crystal, space group, case, functional, remark, surface energy [J/m2]
tetragonal C1 N3 Nb2 Ti2(110) surface, "P4mm, no. 99", 10.8 Å thick, rev-vdW-DF2, doubtful: it includes the strain energy of another functional's geometry, 1.62
monoclinic Hf2 N2 O1(010) surface, "P2_1/m, no. 11", 3.4 Å thick, HISS, doubtful: it includes the strain energy of another functional's geometry, 1.48
hexagonal Po1 Ti1(10-10) surface, "P6_3/mmc, no. 194", 12.9 Å thick, r2SCAN meta-GGA, -, -0.06
cubic C1 La6 Sb2(111) surface, "Fm-3m, no. 225", 17.3 Å thick, r2SCAN+D3(BJ), -, 0.84